According to r2SCAN on r2SCAN+rVV10 geometries, a C atom (in C4F4; bonded to 2 F and C, and to O of the surface) of reacted hexafluorobutadiene (split into C4F4 (on Hf and O) and 2 × F (on Hf)) on pristine (001) facet of m-HfO2 (adsorbed at an areal density of 0.95/nm²) (remark: the surface is metastable, as it has a lower form; other products may be lower; less sure, as electrons probably drifted into a level that the hole pulls down) has a Q_Bader of C (final state, incl. core-hole charge) of 0.59 e and an adsorbate's uptake of Bader electrons in response to core ionisation (overstates the charge transfer) of 0.87.
At the r2SCAN meta-GGA level, a germanium–oxygen defect pair (Ge_{Si}–O_{C}) in 4H-SiC (4H polytype, +2 charge state, C site with 4 Si neighbors at 1.88–1.90 Å and Si site with 4 C neighbors at 1.89–1.90 Å) shows a mean Bader charge on 3 C atoms at 2.4 Å from the defect centre of -2.40 e, a mean Bader charge on 3 Si atoms at 2.5 Å from the defect centre of 2.81 e, a mean Bader charge on 4 C atoms at 3.2 Å from the defect centre of -2.76 e, a mean Bader charge on 3 C atoms at 3.9 Å from the defect centre of -2.77 e and a mean Bader charge on 3 Si atoms at 3.9 Å from the defect centre of 2.78 e.
At the r2SCAN on r2SCAN+rVV10 geometries level, a C atom (in C4H9S; bonded to 3 H and C) of reacted BuSH (split into C4H9S (on Zr) and H (on O)) on bare monoclinic ZrO2(-111) (coverage 0.75 per nm²) (remark: other products may be lower) shows an atoms-in-molecules (AIM) charge on C in the ground state of 0.04 e, a Q_Bader of C (final state, incl. core-hole charge) of -1.09 e and an adsorbate's uptake of Bader electrons in response to core ionisation (overstates the charge transfer) of 0.10.
According to r2SCAN on r2SCAN+rVV10 geometries, a C atom (in C7H19N2Sn; bonded to 3 H and C; one of 2 alike) of the adsorbed product of the step O-H* + Sn(iPr)(NMe2)3 → O-Sn(iPr)(NMe2)2* + HNMe2 on hydroxylated wurtzite ZnO(0001) (5.6 bridging OH/nm²) (adsorbed at an areal density of 0.92/nm²) (remark: the slab has an unscreened polarization field; the product may have lower forms) has an atoms-in-molecules (AIM) charge on C in the ground state of 0.01 e, a Q_Bader of C (final state, incl. core-hole charge) of -1.11 e and an adsorbate's uptake of Bader electrons in response to core ionisation (overstates the charge transfer) of 0.18.
According to r2SCAN on r2SCAN+rVV10 geometries, a C atom (in C5H7O2; bonded to O and 2 C, and to Rh of the surface; one of 2 alike) of the adsorbed product of the step Cu(acac)2 → Cu(acac)* + acac* on clean Rh(111) surface (adsorbed at an areal density of 1.01/nm²) (remark: the product may have lower forms) has an atoms-in-molecules (AIM) charge on C in the ground state of 0.50 e, a Q_Bader of C (final state, incl. core-hole charge) of -0.49 e, an adsorbate's uptake of Bader electrons in response to core ionisation (overstates the charge transfer) of 0.99 and a range of initial-state C 1s core-level shifts among like atoms (max − min) of 0.34 eV.
According to r2SCAN on r2SCAN+rVV10 geometries, a C atom (in C5H5FeO3; bonded to H, 2 C and Fe; one of 3 alike) of the adsorbed product of the step O-Fe(C5H5)* + O3 → O-Fe(C5H5O3)* (earlier: FeCp2 binds at O-H and loses Cp as CpH) on α-cristobalite SiO2 (101) with silanol number α_OH = 4.9 nm⁻² (single silanols) (adsorbed at an areal density of 0.61/nm²) (remark: the product may have lower forms; less sure, as electrons probably drifted into a level that the hole pulls down) has a Q_Bader of C (final state, incl. core-hole charge) of -1.18 e and an adsorbate's uptake of Bader electrons in response to core ionisation (overstates the charge transfer) of 0.17.
According to r2SCAN on r2SCAN+rVV10 geometries, a C atom (bonded to 3 H and C; one of 3 alike) of intact adsorbed tBuOH on clean Ir(111) surface (adsorbed at an areal density of 0.98/nm²) has an atoms-in-molecules (AIM) charge on C in the ground state of 0.01 e, a Q_Bader of C (final state, incl. core-hole charge) of -1.12 e, an adsorbate's uptake of Bader electrons in response to core ionisation (overstates the charge transfer) of 0.30 and a range of initial-state C 1s core-level shifts among like atoms (max − min) of 0.25 eV.
At the r2SCAN on r2SCAN+rVV10 geometries level, a C atom (bonded to 3 H and Si; one of 3 alike) of intact adsorbed SiMe3Cl on bare Ta(110) (coverage 0.81 per nm²) (remark: at best metastable, as a reacted form is lower; the hole is probably overscreened in this small cell; a charge-transfer final state, so the main line may lie higher) shows a Q_Bader of C (final state, incl. core-hole charge) of -1.47 e and an adsorbate's uptake of Bader electrons in response to core ionisation (overstates the charge transfer) of 0.47.
According to r2SCAN meta-GGA, a carbon–hafnium defect pair (C_{Si}–Hf_{Si}) in β-Si3N4 (P63/m) (charge 0, atom: C with 3 N at 1.35 to 1.40 Å, part of the defect) has a QTAIM atomic charge of C in the ground state of 1.62 e.
At the r2SCAN on r2SCAN+rVV10 geometries level, a C atom (bonded to 3 H and C; one of 8 alike) of intact adsorbed Ti(OiPr)4 on TaN(100) (cubic, clean, distorted) (adsorbed at an areal density of 0.65/nm²) (remark: the thin slab distorts; the surface is metastable, as it has a lower form) shows an atoms-in-molecules (AIM) charge on C in the ground state of 0.08 e and a range of initial-state C 1s core-level shifts among like atoms (max − min) of 0.42 eV.
At the r2SCAN on r2SCAN+rVV10 geometries level, a C atom (in C5O5W; bonded to O and W; one of 3 alike) of the adsorbed product of the step W(CO)6 → W(CO)5* + CO* on clean Cu(111) surface (adsorbed at an areal density of 1.14/nm²) (remark: the product may have lower forms) shows an atoms-in-molecules (AIM) charge on C in the ground state of 0.81 e, a Q_Bader of C (final state, incl. core-hole charge) of 0.17 e and an adsorbate's uptake of Bader electrons in response to core ionisation (overstates the charge transfer) of 0.89.